Calculated properties

1. LaYTi2S6 (P21/m): HSE06 calculated direct band gap 1.99 eV
2. GaRh12Sb11Se12 (P3), (10-11) surface plane: r2SCAN (remark: on the GaSb2Se3 side of (10−11), next to Rh) Ea(H2* dissociation, r2SCAN) 0.02 eV, r2SCAN TS energy for H2 dissociation relative to the gas-phase molecule and clean surface -0.73 eV, r2SCAN energy of H2 fragments coadsorbed on neighboring sites -0.84 eV
3. SrTeSe3 (P212121): G0W0 with spin-orbit coupling calculated Eg 1.12 eV
4. Ba2N (Fd-3m): r²SCAN+rVV10 largest site-resolved magnetic moment 0.06 μB, spontaneous magnetization 0.00 T, Fermi-level spin polarization magnitude 0.00 %
5. SiS2F12 (R-3), (10-14) surface plane: r²SCAN+rVV10 γ_surf 0.17 J/m²
6. CrVO4 (Imma): r²SCAN+U bulk modulus B 150 GPa; vs experiment: CrVO4 (CrVO4-type, Cmcm): bulk modulus = 63 GPa
7. CaHgO2 (R-3m), sodium at the calcium position: the study of a defect in DD-RSH-CAM (with r²SCAN's lattice and size correction) donor ionisation energy EC − ED calculated with DD-RSH-CAM 4.01 eV, DD-RSH-CAM acceptor transition level of the defect relative to the valence band maximum 1.92 eV, min(ET − EV, EC − ET) for the deepest defect level in DD-RSH-CAM 1.92 eV
8. RbCdBrCl2 (P4/mbm): r²SCAN+rVV10 hydrogenic donor binding energy 75.99 meV, effective donor Bohr radius aD 10.5 angstrom, total (electronic + ionic) dielectric constant ε0 for screening of a point charge 10.1
9. Zn3TeSe2 (P3m1): HSE06 calculated Eg 1.38 eV
10. ZnSnBrF3 (R3m): r²SCAN+rVV10 net magnetization 0.00 μB per atom
11. ZnO (Cmmm): r2SCAN net magnetization 0.00 μB per atom; vs experiment: ZnO (P63mc): saturation moment per atom = 0.0045 μB (298 K, defect-induced magnetism, 480 nm thick film, maximum versus thickness; bulk is diamagnetic, SQUID magnetometry)
12. Be2Ge2As3P (C2): the study of doping limits (r²SCAN, against HSE06's band edges) n-type Fermi-level pinning position below the conduction band edge 0.11 eV, p-type pinning energy relative to the VBM -0.33 eV, lower of the n-type and p-type doping limits -0.33 eV